Calculated properties

Formula  Theory  Remark  Enthalpy change of the reaction at 298 K [kJ/mol]  Δ_rG (298 K, 1 bar) [kJ/mol]  Δ_rG (500 K, 1 bar) [kJ/mol]  Δ_rG (700 K, 1 bar) [kJ/mol]
gas-phase reaction Y(OiPr)3 → YH(OiPr)2 + Me2CO  ωB97M-V//PBE0-D3(BJ)  not checked against measurements  224.3  172  136  99